scalar-relativistic r2SCAN predicts that a free pair of neutral phosphorus and lanthanum atoms (lowest electronic state found) has a highest occupied orbital energy (2 Å apart) of -3.22 eV and a highest occupied orbital energy (2.2 Å apart) of -3.51 eV.
HSE06 ΔSCF on r2SCAN+rVV10 geometries gives a Cl atom (bonded to Si of the surface) of reacted Cl2 (split into CH3Cl (with CH3 from the slab, with no bond to the surface) and Cl (on Si)) on (101) face of alpha-cristobalite SiO2 with 2.4 O-bound trimethylsilyl groups and 2.4 OH groups per square nanometre (coverage 0.61 per nm²) (remark: its lab check passed, but had no case like this; one of several forms of this termination; other products may be lower) a core-level Cl 2p3/2 binding energy (from the vacuum level of the adsorbate-free surface, calibrated to one measured line) of 204.38 eV.
a collision-limit estimate on CCSD(T)//PBE0-D3(BJ) with Lindemann falloff gives the gas-phase reaction Al(CH3CH(CH2)CH3)2Br → Al(CH3CH(CH2)CH3)Br + CH3CH(CH2)CH3 (remark: not checked against measurements) a log10 of an upper bound on the rate constant in s⁻¹ (300 °C, in 100 Pa of N2) of -9.2.
r2SCAN-D4//ωB97X-D3(BJ) gives ion-pair production in the gas phase (e + CoCl2(OH) → CoCl2⁺ + OH⁻ + e) (remark: not checked against measurements) a thermochemical threshold energy at 0 K of 10.86 eV.